First-principles data

When a neutral V_Mo center in tetragonal MoIrCo3Ni3 (space group P-4m2) (32-atom supercell) is calculated with rVV10, the density of states within about 0.4 eV of the Fermi energy is 1.376 states/eV per atom, the spin polarisation near the Fermi level is -17.75 %, the net spin magnetization integrated over the cell is 17.89 μB and the maximum site-projected spin moment is 1.402 μB.

We ran HISS on cubic Ti6IrPd (space group Pm-3) and found that its density of states within about 0.4 eV of the Fermi energy is 0.880 states/eV per atom.

We ran DFT-r2SCAN on the (110) surface of tetragonal TaPt (space group P4/mmm) (thickness t = 17.8 Å) and found that its mean nearest-neighbor separation is 2.781 Å, its slab thickness d between the centres of the outermost atoms is 15.89 Å and its closest atom–atom distance is 2.747 Å.

We ran PET-MAD-S 1.6 (machine-learned potential) on rhombohedral La2Rh3Hg (space group R-3m) and found that its ΔH_f is -0.6 eV/atom.

When triclinic Ca4Bi4O8IBr2Cl (space group P1) is calculated with DFT-PBEsol (remark: doubtful: the cell and its end members may not have kept one structure), the ΔH_mix relative to Ca4Bi4O8IBr3 (Cm) and Ca4Bi4O8ICl3 (Cm) is 1.333 meV atom⁻¹.

We ran DFT-HSE06 on a neutral V_Zr center (next to 6 N) in triclinic Zr7C2N5 (space group P-1) (28-atom supercell) and found that its density of states within about 0.4 eV of the Fermi energy is 0.186 states/eV per atom.

When tetragonal Cs2UI4Br2 (space group I4/mmm) is calculated with rMS-RPBEl (remark: doubtful: it includes the strain energy of another functional's geometry), the ΔH_mix relative to Cs2UBr6 (Fm-3m) and Cs2UI6 (Fm-3m) is -15.86 meV atom⁻¹.

When IrAu2Zn5 (space group C2/m) is calculated with DFT-HSE06, the density of states within about 0.4 eV of the Fermi energy is 0.233 states/eV per atom.

When a (001)-oriented slab of thulium (thickness ≈ 8 Å, Zr substituted for the outermost Tm) is calculated with DFT-r2SCAN (remark: doubtful), the magnetic moment is 1.2 Bohr magnetons per atom.

We ran DFT-r2SCAN on rhombohedral Pt4Cu (space group R-3m) and found that its density of states within about 0.2 eV of the Fermi energy is 1.231 states/eV per atom.

We ran DFT-HSE06 on tetragonal La3Zn2 (space group I4/mmm) (remark: doubtful: it includes the strain energy of another functional's geometry) and found that its ΔH_f is -0.3 eV/atom.

When Pd substituting for Cu (next to 1 Ag, 1 Co and 10 Cu) in CoAgCu5 (space group P1) (1 in 20) is calculated with WC (remark: doubtful: it includes the strain energy of another functional's geometry), the energy of substitution is -0.3 eV.

When a neutral Ni interstitial in NiCr2S4 (space group Fd-3m) (28-atom cell) is calculated with OFR2 (remark: doubtful), the density of states within about 0.4 eV of the Fermi energy is 0.543 states/eV per atom, the spin polarisation near the Fermi level is 25.54 %, the net spin magnetization integrated over the cell is 12.15 μB and the maximum site-projected spin moment is 2.732 μB.

When the (100) surface of orthorhombic NbWMo2 (space group Immm) (thickness t = 6.3 Å) is calculated with DFT-PBEsol, the density of states within about 0.2 eV of the Fermi energy is 1.056 states/eV per atom.

When L12 NbRu3 is calculated with DFT-r2SCAN, the density of states within about 0.4 eV of the Fermi energy is 1.033 states/eV per atom.

We ran MACE-MPA-0 (machine-learned potential) on orthorhombic CoPt5 (space group Cmmm) and found that its K_0 is 256 GPa.